{"formula": "TiAl (101)/BaO-terminated BaZrO3 (001)", "xc": "r2SCAN+rVV10 with HSE06 band edges", "n-type barrier height [eV]": 1.26}
{"formula": "BeW electrode on a-ZrO2", "xc": "r2SCAN with HSE06 band edges", "remark": "a learned potential made the glass; doubtful", "p-type barrier height [eV]": 3.998}